First-principles data

We ran r2SCAN on Cu in an interstitial position next to a Sc-for-Hf substitution in baddeleyite-type HfO₂ (spin state with total moment 0 μB for defect charge 0 and 1 μB for defect charge -1, metastable form of the defect at charge 0) (remark: one charge is never the lowest (negative U); the host also self-traps holes; such barriers missed their lab check, and real ones can be far lower) and found that its classical capture barrier from the configuration-coordinate curves (hole capture at charge -1) is 2.46 eV.

We ran HISS on Y on Zr's site next to interstitial H in HfZrO4 in Pc (net spin 1 μB at charge +1 and 0 μB at charge 0, in a metastable form at charge 0) (remark: the same atoms are lower as another defect; the carrier changes its orbital on the way; the host also self-traps holes; from an extrapolated curve; such barriers missed their lab check, and real ones can be far lower) and found that its classical capture barrier from the configuration-coordinate curves (hole capture at charge 0) is 0.03 eV.